In diffusion in bulk bcc Mo by RPBE (remark: the same calculation in r2SCAN missed its lab check) => Q = E_f + Em (E_f = 0 if no defect must form) 3.66 eV
B diffusion along the Σ5 (210)[001] symmetric tilt grain boundary in fcc Cu by PBEsol (remark: the same calculation in r2SCAN missed its lab check) => Q along [001] (formation + migration) 1.07 eV
N diffusion along the Σ7 (0001) twist grain boundary in hcp Ru by r2SCAN (remark: this method missed its lab check) => Q along [3-1-20] (formation + migration) 1.66 eV, Q along [-15-40] (formation + migration) 1.66 eV, change in diffusion activation energy from bulk to boundary (direction of lowest activation energy) 0.65 eV, activation enthalpy of s·δ·Dgb relative to volume diffusion, lowest-energy direction -0.85 eV
interphase-boundary diffusion of Cl along coincidence-matched Cu(111)/β-Si3N4(0001), domain-matched at 9:1 surface unit cells, 0° twist, Si3N4 carrying strains of -0.3% and -0.3% by r2SCAN (remark: this method missed its lab check; an idealized interface) => Q along [-101] (formation + migration) 1.61 eV, Q along [1-21] (formation + migration) 1.61 eV
diffusion of S in the plane of the coincidence interface of Cu(111) with Si-terminated 3C-SiC(111), domain-matched at 13:9 surface unit cells, 13.9° twist, SiC carrying strains of -1.4% and -1.4% by r2SCAN (remark: this method missed its lab check; an idealized interface) => Q along [-101] (formation + migration) 2.14 eV, Q along [1-21] (formation + migration) 2.14 eV
Mg diffusion along the coincidence interface of Cu(111) with Ru(0001), matched at 13:12 surface cells, rotated by 16.1°, Ru strained by -2.7% and -2.7% by r2SCAN (remark: this method missed its lab check; an idealized interface) => Q along [-101] (formation + migration) 1.47 eV, Q along [1-21] (formation + migration) 1.47 eV, change in diffusion activation energy from bulk to boundary (direction of lowest activation energy) -0.31 eV, activation enthalpy of s·δ·Dgb relative to volume diffusion, lowest-energy direction -0.54 eV
P diffusion along the coincidence interface of Cu(111) with N-terminated WC-type TaN(0001), matched at 4:3 surface cells, rotated by 30°, TaN strained by -0.6% and -0.6% by RPBE (remark: the same calculation in r2SCAN missed its lab check; an idealized interface) => Q along [-101] (formation + migration) 1.05 eV, Q along [1-21] (formation + migration) 1.05 eV, change in diffusion activation energy from bulk to boundary (direction of lowest activation energy) -0.25 eV, activation enthalpy of s·δ·Dgb relative to volume diffusion, lowest-energy direction -0.62 eV
Zn diffusion along the coincidence interface of Cu(001) with TiN(001), domain-matched at 13:9 surface unit cells, 33.7° twist, TiN carrying strains of 1.5% and 1.5% by r2SCAN (remark: this method missed its lab check; an idealized interface) => Q along [110] (formation + migration) 0.98 eV, Q along [-110] (formation + migration) 0.98 eV, change in diffusion activation energy from bulk to boundary (direction of lowest activation energy) -0.93 eV, activation enthalpy of s·δ·Dgb relative to volume diffusion, lowest-energy direction -1.07 eV
O diffusion along the Ir(111)/Ti-terminated TiN(111) coincidence interface, domain-matched at 16:13 surface unit cells, 13.9° twist, TiN carrying strains of 0.8% and 0.8% by RPBE (remark: the same calculation in r2SCAN missed its lab check; an idealized interface; metastable, as the host can rebuild around the defect) => Q along [-101] (formation + migration) 1.43 eV, Q along [1-21] (formation + migration) 1.43 eV, change in diffusion activation energy from bulk to boundary (direction of lowest activation energy) -1.20 eV, activation enthalpy of s·δ·Dgb relative to volume diffusion, lowest-energy direction -4.11 eV
Mo migration along the Σ9 (221)[1-10] symmetrical tilt grain boundary in fcc Rh by PBEsol (remark: the same calculation in r2SCAN missed its lab check) => Q along [1-10] (formation + migration) 2.66 eV, Q along [11-4] (formation + migration) 2.71 eV, change in diffusion activation energy from bulk to boundary (direction of lowest activation energy) -1.57 eV, activation enthalpy of s·δ·Dgb relative to volume diffusion, lowest-energy direction -1.74 eV
O diffusing along a symmetric Σ5 (310)[001] tilt boundary in BCC niobium by PBEsol (remark: the same calculation in r2SCAN missed its lab check) => Q along [001] (formation + migration) 0.42 eV, Q along [1-30] (formation + migration) 0.42 eV, change in diffusion activation energy from bulk to boundary (direction of lowest activation energy) -0.66 eV, activation enthalpy of s·δ·Dgb relative to volume diffusion, lowest-energy direction -0.87 eV
Bi migration along the Σ5 (210)[001] symmetric tilt grain boundary in fcc Ir by r2SCAN (remark: this method missed its lab check) => Q along [001] (formation + migration) 3.09 eV, Q along [1-20] (formation + migration) 3.48 eV, change in diffusion activation energy from bulk to boundary (direction of lowest activation energy) -0.40 eV, activation enthalpy of s·δ·Dgb relative to volume diffusion, lowest-energy direction -2.80 eV
C diffusion along the coincidence interface of Cu(111) with N-terminated wurtzite AlN(000-1), domain-matched at 13:9 surface unit cells, 13.9° twist, AlN carrying strains of -2.2% and -2.2% by RPBE (remark: the same calculation in r2SCAN missed its lab check; an idealized interface; the cell's two interfaces act on each other across the thin layer) => Q along [-101] (formation + migration) 0.61 eV, Q along [1-21] (formation + migration) 0.61 eV, change in diffusion activation energy from bulk to boundary (direction of lowest activation energy) -0.45 eV, activation enthalpy of s·δ·Dgb relative to volume diffusion, lowest-energy direction -1.01 eV
F diffusion along the Σ9 (221)[1-10] symmetric tilt grain boundary in bcc W by r2SCAN (remark: this method missed its lab check; may depend on the cell's width) => Q along [1-10] (formation + migration) 1.70 eV, Q along [11-4] (formation + migration) 1.96 eV, change in diffusion activation energy from bulk to boundary (direction of lowest activation energy) 0.74 eV, activation enthalpy of s·δ·Dgb relative to volume diffusion, lowest-energy direction -2.94 eV